Calculated properties

- Na₃TeF (space group Pm3̄m), -1.6% biaxial strain in the (001) plane: WC (remark: without LO-TO splitting) highest zone-center phonon frequency 284 cm⁻¹
- Pb4Se2STe (space group Cm), +2% uniaxial strain along [001], other dimensions held: PET-MAD-S 1.6 (machine-learned potential) (remark: without LO-TO splitting) highest zone-center phonon frequency 167 cm⁻¹
- Sc4GaC2Sb (space group P-6m2): DFT-PBEsol (remark: without LO-TO splitting) highest zone-center phonon frequency 548 cm⁻¹
- ordered W₀.₅Mo₀.₅O₃ (space group R3m), +2% uniaxial strain along [0001], other dimensions held: DFT-r2SCAN (remark: without LO-TO splitting) highest zone-center phonon frequency 1044 cm⁻¹
- Ca2Rh3Ni (space group R-3m): DFT-r2SCAN (remark: without LO-TO splitting) highest zone-center phonon frequency 257 cm⁻¹
- ordered Sc₀.₂₅Ga₀.₂₅Al₀.₅N (space group P3m1), at 1.5 GPa: DFT-r2SCAN (remark: without LO-TO splitting) highest zone-center phonon frequency 794 cm⁻¹
- NbO (space group Pm3̄m), -0.5% uniaxial strain along [111]: DFT-HSE06 (remark: without LO-TO splitting) highest zone-center phonon frequency 515 cm⁻¹
- Li₂ScTlS₂Se₂ (space group P1), -2.25% uniaxial strain along [010], other dimensions held: DFT-PBEsol (remark: without LO-TO splitting) highest zone-center phonon frequency 387 cm⁻¹
- antiperovskite Sc₃InN: HISS (remark: without LO-TO splitting) highest zone-center phonon frequency 487 cm⁻¹
- Sr₂CuO₂I (space group R3̄m): DFT-r2SCAN (remark: without LO-TO splitting) highest zone-center phonon frequency 651 cm⁻¹
- BaZnInGa₂ (space group Imm2): DFT-PBEsol (remark: without LO-TO splitting) highest zone-center phonon frequency 191 cm⁻¹
- Cd2SnPbGe2P2As2 (space group P1): MACE-MPA-0 (machine-learned potential) (remark: without LO-TO splitting) highest zone-center phonon frequency 284 cm⁻¹